First-principles data

At the r²SCAN level, a titanium–carbon defect pair (TiAl–CN) in aluminium nitride (AlN) (charge 0) shows a mean QTAIM charge q(N) of 3 atoms 2.4 Å from the centre of the defect of -2.18 e, a mean QTAIM charge q(Al) of 3 atoms 2.4 Å from the centre of the defect of 2.37 e, a mean QTAIM charge q(Al) of 3 atoms 3.9 Å from the centre of the defect of 2.40 e, a mean QTAIM charge q(N) of 3 atoms 3.9 Å from the centre of the defect of -2.40 e, a Bader partial charge q on one nitrogen atom lying 4.0 Å from the defect center of -2.40 e and a Bader partial charge q on one aluminum atom lying 4.0 Å from the defect center of 2.40 e.

At the HSE06 level, Ga_Si near the SiO2/Al0.25Ga0.75N polar-face interfaces (6.0 Å into the amorphous SiO2 from interface 1, the metal face, (0001), of Al0.25Ga0.75N against SiO2, at a site bonded to 4 O) (remark: one site in one model; includes a wider rearrangement of the stack; this method missed its lab check) shows a (0/-1) charge transition level above the VBM of Al0.25Ga0.75N of 0.68 eV, an E_CBM(Al0.25Ga0.75N) − ε(0/-1) of 3.04 eV, a defect level (0/-1) above E_V of a-SiO2 of 1.71 eV and a (0/-1) charge transition level below the CBM of amorphous SiO2 of 5.77 eV.

According to HSE06 on r²SCAN geometries, an O atom (bonded to 1 In and 2 Ga; 3.99 Å from the defect) at interstitial H (charge -1; as a hydroxyl; nearest metals Ga at 2.4 Å, Ga at 2.6 Å, In at 2.7 Å, Ga at 2.9 Å and In at 2.9 Å) in amorphous In-Ga-O with In:Ga = 1:2 (remark: such values missed their lab check; a learned potential made the glass; metals trap two of the electrons, and in HSE06 such forms are almost never as stable as charge +1; includes a lasting rearrangement of the glass) has a ¹⁷O quadrupolar coupling constant C_Q of 6.31 MHz.

At the PBEsol ΔSCF on r²SCAN+rVV10 geometries level, a C atom (in C6H16HfN2; bonded to 3 H and C; C-C 1.52 Å) of the adsorbed product of the step O-H* + O-Hf(NEtMe)3* → (O)2Hf(NEtMe)2* + HNEtMe (earlier: Hf(NEtMe)4 binds at O-H and loses NEtMe as HNEtMe) on hydroxylated monoclinic ZrO2(001) surface (7.5 bridging OH/nm²) (coverage 0.93 per nm²) (remark: its lab check passed, but had no case like this; the product may have lower forms) shows a C 1s binding energy (referenced to the vacuum level of the adsorbate-free surface, calibrated to one measured line) of 290.06 eV.

According to optB88-vdW//rev-vdW-DF2, the reaction Ir(EtCp)(chd)* → Ir(cyclo[C(CH2CH2)CHCHCHCH])(chd)* + H* on Ir(100) (chd: 1,3-cyclohexadiene) (remark: this method puts whole depositions too far uphill; an adsorbed state has a lower form, perhaps behind a barrier; an adsorbate's ring lies on the surface, and has nearly left its metal) has a ΔE of reaction with adsorbates at infinite separation of -3.91 eV.

According to HSE06, N on O's site next to interstitial H in wurtzite ZnO (P63mc) (net spin 1 μB at charge +1 and 0 μB at charge 0, in a metastable form at charge 0) has a ΔQ (+1/0) of 3.69 amu^½ Å and a peak atomic displacement for the +1/0 charge-state pair of 0.74 Å.

According to r²SCAN on HSE06 geometries, an oxygen–germanium defect pair (O_i–Ge_La) in hexagonal lanthanum(III) oxide (P-3m1, no. 164) (charge +2, spin 1/2, about C1 symmetry, nucleus: La with 7 O at 2.34 to 2.81 Å, 4.78 Å from the atom with the most spin) (remark: the isotropic part lacks core polarization) has an isotropic part of the ¹³⁹La hyperfine tensor of 10.4 MHz and an anisotropic ¹³⁹La hyperfine coupling constant b (A∥ = a + 2b) of 2.29 MHz.

According to ωB97X-D3(BJ), gaseous CoCp(CO)(py) (name: carbonyl(cyclopentadienyl)(pyridine)cobalt) (remark: a ground state's spin is unsure) has a q_Hirshfeld(Co) of 0.09 e, a Hirshfeld charge on the Cp ligand of -0.23 e, a q_Hirshfeld(CO) of -0.08 e, a Hirshfeld partial charge on the C5H5N ligand of 0.21 e, a net Hirshfeld spin population at the Co site of 1.86 and a Hirshfeld spin population on the Cp ligand of 0.16.